DFT results

r2SCAN+rVV10 run on Hg1 O3 V1 in P-1, no. 2 finished: mean on-site interatomic force constant (IFC) for Hg = 137 N/m, mean on-site interatomic force constant (IFC) for V = 644 N/m, mean on-site interatomic force constant (IFC) for O = 246 N/m